Computed values

With r²SCAN, we obtain for Ga4CaSr2 (Immm, No. 71) a quadrupole coupling size (Ca) of 0.343 MHz and a highest NQR line (Ca) of 0.069 MHz. Calculations on Zr2CuAs (Amm2) with r²SCAN yield a quadrupole coupling size (As) of 27.6 MHz and a highest NQR line (As) of 15.2 MHz. Calculations on TaAg2CsS4 (Ama2, No. 40) with r²SCAN+rVV10 yield a quadrupole coupling size (Ta) of 266 MHz and a highest NQR line (Ta) of 56.5 MHz. Calculations on Mg2ZrTi (P4mm) with r²SCAN yield a quadrupole coupling size (Ti) of 2.87 MHz and a highest NQR line (Ti) of 0.616 MHz. With r²SCAN, we obtain for Sn6NiBa2 (P-3m1, No. 164) a quadrupole coupling size (Ni) of 9.09 MHz, a highest NQR line (Ni) of 4.54 MHz, a field gradient Vzz (Sn) of -8.86 ×10²¹ V/m² and a field gradient's asymmetry (Sn) of 0.22. Calculations on HfLa4N5 (I4, No. 79) with r²SCAN yield a quadrupole coupling size (Hf) of 2225 MHz and a highest NQR line (Hf) of 477 MHz. With r²SCAN+rVV10, we obtain for BiInTe (Pnma) a quadrupole coupling size (In) of 232 MHz, a highest NQR line (In) of 38.6 MHz, a field gradient Vzz (Te) of -14.1 ×10²¹ V/m² and a field gradient's asymmetry (Te) of 0.42. With r²SCAN, we obtain for Ba2InAlO5 (P63/mmc) a quadrupole coupling size (Al) of 1.52 MHz and a highest NQR line (Al) of 0.456 MHz. With r²SCAN, we obtain for Sr2EuAs2O8 (R-3m, No. 166) a quadrupole coupling size (Eu) of 547 MHz, a highest NQR line (Eu) of 164 MHz, a field gradient Vzz (As) of -1.73 ×10²¹ V/m², a field gradient's asymmetry (As) of 0.00, a quadrupole coupling size (As) of 13.0 MHz and a highest NQR line (As) of 6.50 MHz. Calculations on AlZnCu (P2_1/m, No. 11) with r²SCAN yield a quadrupole coupling size (Zn) of 7.56 MHz, a highest NQR line (Zn) of 2.18 MHz, a field gradient Vzz (Al) of 1.19 ×10²¹ V/m², a field gradient's asymmetry (Al) of 0.42, a quadrupole coupling size (Al) of 4.22 MHz and a highest NQR line (Al) of 1.22 MHz. Calculations on Ca2LaRh2 (Immm) with r²SCAN yield a quadrupole coupling size (La) of 26.4 MHz, a highest NQR line (La) of 5.46 MHz, a field gradient Vzz (Rh) of 8.22 ×10²¹ V/m² and a field gradient's asymmetry (Rh) of 0.47. With r²SCAN, we obtain for CsNH2SO3 (P2_1/c, No. 14) a quadrupole coupling size (N) of 4.26 MHz, a highest NQR line (N) of 3.63 MHz, a field gradient Vzz (S) of 2.34 ×10²¹ V/m², a field gradient's asymmetry (S) of 0.27, a quadrupole coupling size (S) of 3.92 MHz and a highest NQR line (S) of 1.99 MHz. With r²SCAN, we obtain for RhMnCs2H6 (P-3m1, No. 164) a quadrupole coupling size (Mn) of 82.8 MHz, a highest NQR line (Mn) of 24.8 MHz, a field gradient Vzz (Rh) of 0.39 ×10²¹ V/m², a field gradient's asymmetry (Rh) of 0.47, a field gradient Vzz (H) of 0.62 ×10²¹ V/m² and a field gradient's asymmetry (H) of 0.62. With r²SCAN+rVV10, we obtain for BiY8Sb3Te4 (R-3m, No. 166) a quadrupole coupling size (Sb) of 20.6 MHz and a highest NQR line (Sb) of 6.17 MHz. Calculations on Ga4EuBaO8 (Imm2, No. 44) with r²SCAN yield a quadrupole coupling size (Eu) of 269 MHz, a highest NQR line (Eu) of 76.5 MHz, a field gradient Vzz (Ga) of 2.47 ×10²¹ V/m², a field gradient's asymmetry (Ga) of 0.72, a quadrupole coupling size (Ga) of 10.2 MHz and a highest NQR line (Ga) of 5.52 MHz. Calculations on Tl2KSbCl6 (R3, No. 146) with r²SCAN+rVV10 yield a quadrupole coupling size (Sb) of 30.8 MHz and a highest NQR line (Sb) of 9.23 MHz. Calculations on C17H19ClN2S (Pc, No. 7) with r²SCAN+rVV10 yield a quadrupole coupling size (Cl) of 5.89 MHz and a highest NQR line (Cl) of 3.25 MHz. Calculations on PuRbCsO3 (C2/c, No. 15) with r²SCAN+U yield a quadrupole coupling size (Rb) of 18.3 MHz and a highest NQR line (Rb) of 9.13 MHz. With r²SCAN, we obtain for HfMnIr2 (Pmmm) a quadrupole coupling size (Mn) of 5.78 MHz and a highest NQR line (Mn) of 1.73 MHz. Calculations on CoMnBaAs2 (I-4m2, No. 119) with r²SCAN yield a quadrupole coupling size (Mn) of 19.5 MHz, a highest NQR line (Mn) of 5.75 MHz, a field gradient Vzz (Co) of -1.92 ×10²¹ V/m², a field gradient's asymmetry (Co) of 0.25, a quadrupole coupling size (Co) of 19.5 MHz and a highest NQR line (Co) of 4.15 MHz. Calculations on InZn2Y3 (P4/mmm, No. 123) with r²SCAN yield a quadrupole coupling size (In) of 174 MHz and a highest NQR line (In) of 29.0 MHz. With r²SCAN+rVV10, we obtain for In2MgNaCl5 (Cmc2_1, No. 36) a quadrupole coupling size (Mg) of 2.02 MHz and a highest NQR line (Mg) of 0.600 MHz. With r²SCAN, we obtain for PdCaGe (P-62m, No. 189) a quadrupole coupling size (Ge) of 31.5 MHz and a highest NQR line (Ge) of 5.15 MHz. Calculations on TaInSr2O6 (I4/m, No. 87) with r²SCAN yield a quadrupole coupling size (In) of 5.62 MHz, a highest NQR line (In) of 0.937 MHz, a field gradient Vzz (Ta) of 2.13 ×10²¹ V/m², a field gradient's asymmetry (Ta) of 0.00, a quadrupole coupling size (Ta) of 163 MHz and a highest NQR line (Ta) of 35.0 MHz. With r²SCAN+U, we obtain for CoCaO3 (C2/c, No. 15) a quadrupole coupling size (Co) of 102 MHz and a highest NQR line (Co) of 21.9 MHz. With r²SCAN, we obtain for Ga2ZnMg6 (C2/m, No. 12) a quadrupole coupling size (Ga) of 2.74 MHz and a highest NQR line (Ga) of 1.42 MHz. Calculations on Zr3GeB (Cmcm) with r²SCAN yield a quadrupole coupling size (B) of 0.390 MHz and a highest NQR line (B) of 0.196 MHz. Calculations on InCu2KCl6 (R-3, No. 148) with r²SCAN+rVV10 yield a quadrupole coupling size (Cu) of 55.1 MHz, a highest NQR line (Cu) of 27.5 MHz, a field gradient Vzz (In) of 0.116 ×10²¹ V/m², a field gradient's asymmetry (In) of 0.00, a quadrupole coupling size (In) of 2.16 MHz and a highest NQR line (In) of 0.360 MHz. Calculations on AlMoHf2 (P4/mmm, No. 123) with r²SCAN yield a quadrupole coupling size (Mo) of 1.25 MHz, a highest NQR line (Mo) of 0.374 MHz, a field gradient Vzz (Al) of 0.37 ×10²¹ V/m², a field gradient's asymmetry (Al) of 0.00, a quadrupole coupling size (Al) of 1.33 MHz and a highest NQR line (Al) of 0.398 MHz. Calculations on Nb2CaKO6F (Imma, No. 74) with r²SCAN yield a quadrupole coupling size (Ca) of 6.40 MHz, a highest NQR line (Ca) of 1.37 MHz, a field gradient Vzz (F) of 1.38 ×10²¹ V/m² and a field gradient's asymmetry (F) of 0.27. With r²SCAN, we obtain for Al4PdIr2La (R-3m, No. 166) a quadrupole coupling size (Pd) of 15.0 MHz and a highest NQR line (Pd) of 4.51 MHz. With r²SCAN, we obtain for Bi3O3S (R-3, No. 148) a quadrupole coupling size (O) of 3.78 MHz, a highest NQR line (O) of 1.10 MHz, a field gradient Vzz (S) of 0.23 ×10²¹ V/m², a field gradient's asymmetry (S) of 0.00, a quadrupole coupling size (S) of 0.394 MHz and a highest NQR line (S) of 0.197 MHz.